formula  case  method  remark  segregation energy at the preferred site with respect to the substitutional position in bulk Ru (negative = exothermic) [eV]
P solute at the Σ7(21-30)[0001] STGB in hcp Ru  one solute atom per 0.61 nm²  r2SCAN meta-GGA  this method missed its lab check  -2.17